Computed values

Compound	Symmetry	Case	Method	Remark	Result
ferroelectric Pca2_1 Hf0.5Zr0.5O2(001) film sandwiched between V(111) electrodes under short-circuit conditions	-	8 cation planes thick, ordered alloy, bcc V strained to fit the film, abrupt single-domain model, polarization counted from cubic fluorite, at the interface that the polarization points toward	r2SCAN+rVV10	not checked against measurements; an electrode reconstructed; the film reconstructed here	O(film)–V(electrode) contacts per unit interface area 16.4 per nm²; minimum d(O–V) across the interface (film O, electrode V) 1.90 Å; ⟨d⟩ of O(film)–V(electrode) contacts 2.03 Å; Hf(film)–V(electrode) contacts per unit interface area 21.5 per nm²; minimum d(Hf–V) across the interface (film Hf, electrode V) 2.69 Å; ⟨d⟩ of Hf(film)–V(electrode) contacts 3.33 Å
reaction 3 HfI4(g) + 9/2 N2H4(g) → Hf3N4(s) + 3/2 N2(g) + 2 NH3(g) + 12 HI(g)	-	-	rev-vdW-DF2	this method missed its lab check, putting depositions too far uphill	ΔE_elec of reaction 0.25 eV; ΔG_rxn (200 °C, each gas at 1 bar) -6.21 eV; ΔG_rxn (300 °C, each gas at 1 bar) -7.17 eV; ΔG_rxn (400 °C, each gas at 1 bar) -8.14 eV
wurtzite AlN	P63mc	Li_Al defect, charge 0, spin 1, about Cs symmetry, nucleus: Al with 4 N at 1.87 to 1.89 Å, 1.89 Å from the atom with the most spin, mean of 2 alike	HSE06 hybrid DFT	the isotropic part lacks core polarization	smallest-magnitude principal value of the ²⁷Al hyperfine tensor -12.6 MHz; aluminum-27 A-tensor principal value ranked second by magnitude -14.3 MHz; largest-magnitude principal value of the ²⁷Al hyperfine tensor -14.7 MHz
Ruddlesden-Popper phase Sr4Ti3O10	-	(001) film clamped to the lattice of LaNiO3, space group Cmce	r2SCAN+rVV10	not checked against measurements; the Ruddlesden-Popper cell can't hold tilts that may lower it	average bond length at the Sr sites 2.669 Å; minimum bond length around Sr 2.497 Å; ECN of Sr 9.9; maximum strontium offset with respect to its site in the ideal structure 0.05 Å; average bond length at the Ti sites 1.934 Å; minimum bond length around Ti 1.908 Å
4H-SiC(0001), with one OH on each top Si atom	-	band of the Si-O stretch of OH bonded to Si (the higher in wavenumber of 2 such; one mode per cell) at the reacting site before the step O-H* + HfCl4 → O-HfCl3* + HCl, 1.0 nm² cell	DFT (PBEsol)	not checked against measurements; an idealized termination	IR intensity per cell with the field normal to the surface 300 km/mol
low-density amorphous structure of InGaZnO4 at 4.75 grams per cubic centimetre	-	O atom (bonded to 1 Ga and 3 Zn; to 1 Ga and 2 Zn without the defect; 3.58 Å from the defect) at interstitial H (charge -1; as a hydroxyl; nearest metals Zn at 2.6 Å, Zn at 2.7 Å, In at 3.0 Å, Ga at 3.5 Å and In at 3.8 Å)	r2SCAN meta-GGA	not checked against measurements; a learned potential made the glass; the structure isn't a minimum in HSE06; metals trap two of the electrons, and in HSE06 such forms are almost never as stable as charge +1; includes a lasting rearrangement of the glass; without the cell's charged background, about 0.2 eV higher per unit of positive charge; with the core hole its sign may differ	initial-state O 1s core-level binding energy shift relative to the O average in the defect-free film 0.25 eV; initial-state O 1s core-level binding energy shift relative to the same atom in the defect-free structure 0.91 eV
gaseous SbCl3(PH3)	-	name: trichloro(phosphine)antimony	binary-encounter-Bethe (BEB) theory on Hartree-Fock orbitals with an ωB97M-V threshold	this method missed its lab check	maximum of the total ionization cross section σ_ion(E) for electron collisions 17.9 Å²
Al3 As4 In1	P-43m	Li_Al defect, ordered alloy, chemical potentials referenced to the elemental phases	HSE06 hybrid DFT	not converged with the cell's size; not checked against measurements	formation energy in the -1 charge state with the Fermi level at the valence band maximum 2.70 eV
OH/H-terminated Ge(100)-(2×1), one OH and one H per dimer with the OH all on one side of the row, with 1.6 OH per nm² replaced by Cl	-	1.28 nm² surface cell	RPBE//r2SCAN+rVV10	r2SCAN+rVV10 missed its lab check on level shifts	ΔE_vac vs. the unmodified surface (referenced to the potential deep in the slab) 0.57 eV
gaseous ClO2F	-	name: fluorodioxochlorine	binary-encounter-Bethe (BEB) theory on Hartree-Fock orbitals with an ωB97M-V threshold	this method missed its lab check	maximum of the total ionization cross section σ_ion(E) for electron collisions 5.69 Å²
polar Pca2₁ Hf0.25Zr0.75O2 containing Sc on 12.5% of cation sites together with compensating O-site vacancies on 3.12% of O sites	-	cell and ions relaxed to zero stress, single Zr21Hf7Sc4O62 SQS cell, single-domain state, 1 along the long axis, 3 along P measured from the fluorite phase	r2SCAN meta-GGA	not checked against measurements; functionals disagree widely	piezoelectric tensor component d33 0.1 pm/V; d33,f (clamped film, along c) -0.98 pm/V
monoclinic HfO2	P21/c	W_i defect, charge 0, atom: W with 6 O at 2.07 to 2.26 Å and 4 Hf at 2.60 to 2.83 Å, part of the defect	HSE06 ΔSCF on r2SCAN geometries	such values missed their lab check, which had only other elements; the ground state's spin is unsure	W 4f core-level binding energy shift relative to substitutional W on the Hf site in charge state +2 -6.95 eV
amorphous ternary oxide containing indium and zinc in a mole ratio of 1 to 2	-	In atom (neighbours O at 2.11, 2.11, 2.14 and 2.19 Å; H at 1.88 Å; nearest metal Zn at 2.88 Å; 1.88 Å from the defect) at interstitial H (charge -1; as H on metal; nearest metals In at 1.9 Å, Zn at 2.0 Å, In at 2.2 Å, In at 3.2 Å and In at 3.2 Å)	HSE06 on r2SCAN geometries	such values missed their lab check, which had only other elements; a learned potential made the glass; usually not the lowest form at this charge	¹¹⁵In quadrupolar coupling constant C_Q 261 MHz; asymmetry η_Q of the quadrupole coupling tensor 0.56
protolytic cleavage of a ligand from HfI4 by HN(CH3)2 yielding Hf(N(CH3)2)I3 and HI in the gas phase	-	-	transition-state theory with Eckart tunneling on PW6B95-D3(BJ)//ωB97X-D3(BJ)	the same calculation in ωB97M-V missed its lab check on rates	log10 k at 100 °C (high-pressure limit, k in cm³ molecule⁻¹ s⁻¹) -21.0; log10 k at 200 °C (high-pressure limit, k in cm³ molecule⁻¹ s⁻¹) -19.5; log10 k at 300 °C (high-pressure limit, k in cm³ molecule⁻¹ s⁻¹) -18.5; log10 k at 400 °C (high-pressure limit, k in cm³ molecule⁻¹ s⁻¹) -17.7
bare Rh(111) surface	-	ordered monolayer of the phosphonic acid C11H23O3P (R-PO(OH)2 → RPO3H* + ½ H2, R = undec-10-enyl), Γ = 4.6 molecules nm⁻², 2/cell	rev-vdW-DF2	not checked against measurements	monolayer formation energy per molecule from the uncoated substrate and the vapor (negative values favorable) -2.25 eV; grafting energy per unit area from the vapour onto the ungrafted surface (negative = favourable) -10.3 eV/nm²; bare-substrate work function 5.46 eV
amorphous ternary oxide containing indium and zinc in a mole ratio of 5 to 1	-	Zn atom (bonded to 4 O; 3.11 Å from the defect) at interstitial H (charge -1; as H on metal; nearest metals In at 1.9 Å, In at 2.0 Å, In at 2.9 Å, Zn at 3.1 Å and Zn at 3.4 Å)	r2SCAN meta-GGA	not checked against measurements; a learned potential made the glass; usually not the lowest form at this charge; without the cell's charged background, about 0.2 eV higher per unit of positive charge; with the core hole its sign may differ	initial-state Zn 1s core-level binding energy shift relative to the Zn average in the defect-free film 0.16 eV; initial-state Zn 1s core-level binding energy shift relative to the same atom in the defect-free structure -0.01 eV
(In, Y)-codoped w-AlN with In on 16.7% and Y on 16.7% of cation sites	-	zero stress, one Al32In8Y8N48 SQS supercell, best unconstrained minimum-energy path found for switching 48 f.u.	r2SCAN+rVV10	-	V‡ per cation site 25.05 Å3; ratio of lattice constants c/a at the transition state 1.617; calculated bandgap (at the transition state) 2.57 eV
Hf1 O4 Zr1	Pc	Y_Zr–Y_Zr center, polar orthorhombic phase, Hf and Zr in alternate (001) planes, charge -1, spin 1/2, about C1 symmetry, nucleus: Zr with 7 O at 1.98 to 2.27 Å, 3.09 Å from the atom with the most spin	DD-PBE0 on HSE06 geometries	this charge is never the stable one; the isotropic part lacks core polarization	⁹¹Zr dipolar hyperfine term T (A∥ = a_iso + 2T) -0.27 MHz
O2 Ti1	P42/mnm	rutile-type, tension parallel to [100] (other stress components fully relaxed)	DFT (PBEsol)	past the first instability in r2SCAN	tensile stress (true) at 17.5% extension 26.3 GPa; tensile stress (true) at 20% extension 28.7 GPa; tensile stress (true) at 22.5% extension 30.6 GPa; tensile stress (true) at 25% extension 31.6 GPa; tensile stress (true) at 27.5% extension 32.3 GPa; tensile stress (true) at 30% extension 32.2 GPa
Al1 Sc1	Pm-3m	Au dissolved, chemical potentials bounded by the elemental phases or spontaneous vacancy formation, competing compounds not considered	r2SCAN meta-GGA	this method missed its lab check; this route is in doubt	equilibrium E_a for Sc-vacancy-assisted diffusion from the ground-state site, Sc-rich 4.20 eV; activation energy for Al-vacancy-mediated diffusion at equilibrium under Sc-rich conditions, referenced to the most stable site 3.02 eV; activation energy for Sc-vacancy-mediated diffusion at equilibrium under Al-rich conditions, referenced to the most stable site 1.38 eV; equilibrium E_a for Al-vacancy-assisted diffusion from the ground-state site, Al-rich 4.14 eV
initially clean Cu(111) with 1.5 H atoms added per nm²	-	recoil ejection of CuH from the surface, 4.856 eV outward recoil normal to the surface applied to all of CuH including shared ligands, one trajectory, 9 Cu-Cu and 2 H-Cu bonds to the surface, Cu 0.96 Å below the highest atom, A = 0.66 nm², T = 0 K	r2SCAN molecular dynamics	-	instantaneous restoring force experienced by the CuH moiety at time 13.99 fs 1.20 eV/Å; instantaneous restoring force experienced by the CuH moiety at time 29.39 fs 1.05 eV/Å; instantaneous restoring force experienced by the CuH moiety at time 44.79 fs 1.95 eV/Å; instantaneous restoring force experienced by the CuH moiety at time 62.39 fs 1.45 eV/Å; instantaneous restoring force experienced by the CuH moiety at time 82.19 fs 1.47 eV/Å; instantaneous restoring force experienced by the CuH moiety at time 110.79 fs 0.79 eV/Å
hybrid organosilica glass (SiCOH) with CH2 substituted for one in four bridging oxygens (simulation cell Si32C16O48H32)	-	reaction Si-C + CH3OH → Si-OCH3 + H-C of one molecule with one Si-C bond, at one 1.84 Å bond picked for a low product, with the attacked Si bonded to 3 O and 1 C, and the leaving C to 2 H and 2 Si at angles of 106°, 111° and 117° to the bond, in the product	r2SCAN+rVV10	the glass is a bond-switching model	net atomic charge on the attacked Si (Bader) 3.25 e; AIM charge on the departing carbon atom -0.77 e; net atomic charge of the molecule's O from Bader analysis -1.41 e; net atomic charge of the transferred H from Bader analysis 0.05 e
single Ni adatom at a close-packed step of fcc Co(100)	-	-	transition-state theory on RPBE	the same calculation in r2SCAN+rVV10 missed its lab check on barriers; the prefactor is assumed, and may be tenfold off	frequency per pathway of exchange descent at the step edge at 25 °C 0.47 s⁻¹; frequency per pathway of exchange descent at the step edge at 100 °C 180 s⁻¹; frequency per pathway of exchange descent at the step edge at 250 °C 150000 s⁻¹; frequency per pathway of exchange descent at the step edge at 400 °C 6.5e+06 s⁻¹
C1 Mo1	P-6m2	interstitial osmium (Os_i) diffusion	r2SCAN meta-GGA	-	Bader charge of Os in the lowest-energy configuration 0.42 e; local magnetic moment on Os in the most stable configuration 0 Bohr magnetons; ground-state relaxation volume 18.3 Å3; shortest Os–C interatomic distance in the most stable configuration 2.02 Å; shortest Os–Mo interatomic distance in the most stable configuration 2.33 Å
an O vacancy in amorphous In-Ta oxide (In:Ta = 5:1)	-	mean over sites	HSE06 hybrid DFT	a learned potential made the glass; probably too shallow; leaves out levels buried in the valence band, so may be too shallow; some of its traps are shallow in r2SCAN, and may ionise in a larger cell	occupied Kohn–Sham defect level relative to the CBM, q = 0 -1.25 eV
gas-phase ion-pair formation e⁻ + GeCl(NMe2) → GeCl⁻ + NMe2⁺ (rearranged) + e⁻	-	-	ωB97M-V//ωB97X-D3(BJ)	not checked against measurements	thermodynamic threshold energy at 0 K 7.81 eV
fluorinated wurtzite ZnO(10-10), with 11.9 F per nm²	-	band of the antisymmetric Zn-F stretch of F bonded to two Zn (mixed with the antisymmetric Zn-O stretch of O bonded to four Zn; antisymmetric Zn-F stretch of F bonded to three Zn; 9 modes per cell), cell area 1.3 nm²	rev-vdW-DF2	such values missed their lab check in r2SCAN+rVV10	intensity-weighted average harmonic wavenumber 397 cm^-1
B_Ti in a-Ti42Si8N50	-	averaged over sites	r2SCAN meta-GGA	not checked against measurements; a learned potential made the glass; some hops differ from the host atom's; only 2 sites gave a value; sites were chosen for an easy hop of the host's atom	binding energy to a neighboring Ti vacancy (positive = attractive) 0.21 eV; difference in vacancy-mediated diffusion activation energy from Ti self-diffusion, taken as barrier difference less vacancy binding energy -0.67 eV
amorphous ternary oxide containing indium and gallium in a mole ratio of 1 to 5	-	O atom (bonded to 2 Ga; 4.00 Å from the defect) at an O vacancy (charge 0; the missing O was bonded to 4 Ga; nearest metals Ga at 1.9 Å, Ga at 1.9 Å, Ga at 2.4 Å, Ga at 2.8 Å and Ga at 3.1 Å)	HSE06 on r2SCAN geometries	such values missed their lab check; a learned potential made the glass; includes a lasting rearrangement of the glass; the sign means little, as η is near 1	C_Q(¹⁷O) 3.86 MHz
quartz (SiO2)	P3221	Ge_Si–Cu_i center, charge 0, spin 1/2, about C1 symmetry, nucleus: Si with 4 O at 1.61 to 1.62 Å, 2.78 Å from the atom with the most spin	DD-PBE0 on HSE06 geometries	this charge is never the stable one	Voronoi atomic spin population ρ 0.004 electrons
reaction SiHCl3* → SiCl3* + H* on Si-terminated IrSi(011) (axes b < a < c) precovered with 3.8 PF3 per nm²	-	surface cell area 1.57 nm²	r2SCAN+rVV10//rev-vdW-DF2	the same calculation in rev-vdW-DF2 missed its lab check on clean surfaces' barriers	E_TS − E_IS, with the adsorbed reactant as initial state 0.22 eV; saddle-point energy with respect to the gaseous reactant -0.17 eV; transition-state energy relative to that on the clean surface, both referenced to the gas phase 0.35 eV
zinc blende GaN co-doped with 8.33% Ca and 8.33% Sn on the cation sites	-	zero external stress, random alloy modelled by one Ga40Ca4Sn4N48 SQS	HSE06 on r2SCAN+rVV10 geometries	not checked against measurements	energy above the wurtzite phase 18.9 meV per formula unit